Simulation summary

* Al(N(CH3)2) adsorbed on Al/Co-terminated CoAl(110) precovered with 14.3 Al per nm², A = 0.91 nm²: optB88-vdW//rev-vdW-DF2 (remark: the same calculation in rev-vdW-DF2 missed its lab check on clean surfaces) formation energy taking Al(s), CH4(g), NH3(g) and H2(g) as the reference states 0.50 eV, ΔE_ads relative to the clean surface (positive = weaker adsorption) 0.64 eV
* self-trapped holes (a peroxide at charge +2) in amorphous InGaZnO4 of low density (5.53 g/cm³), on atoms within a few Å of an O site at the top of the valence band, originally bonded to Ga at 1.95 Å, Zn at 1.97 Å, Zn at 2.04 Å, Zn at 2.08 Å, Fermi level at the conduction band minimum, against the perfect film: HSE06 hybrid DFT (remark: a learned potential made the glass; not checked against measurements, and a related check on crystals missed; a single hole may be bound too weakly; one site in one model; includes a lasting rearrangement of the glass; a lower form of another sort isn't counted) energy required to form the defect in charge state +1 2.13 eV
* interstitial Ag near the interface of amorphous HfO2 on amorphous InGaZn4O7, 3.7 Å into the amorphous InGaZn4O7 from interface 2, bonded to 4 O at charge +5, bonded to 3 O + 3 Zn at charge +1, Fermi level at the VBM of amorphous InGaZn4O7, against fcc Ag: HISS (remark: one site in one model; includes a wider rearrangement of the stack; the defect moves or rebonds away from this site; not converged with the cell's size; its depth differs with its charge; a hybrid's energy for a metal is a doubtful reference; not checked against measurements) formation energy of the +5 charge state -7.12 eV
* SiH3 on the (111) face of rhodium precovered by N,N′-dimethylacetamidinate at 2.5 per nm², 1.57 nm² cell, Me-amd: N,N'-dimethylacetamidinate: optB88-vdW//rev-vdW-DF2 (remark: the same calculation in rev-vdW-DF2 missed its lab check on clean surfaces; a bond is so stretched that an adsorbate may be little more than its pieces) formation energy ΔE_f with respect to gaseous SiH4 and H2 -2.13 eV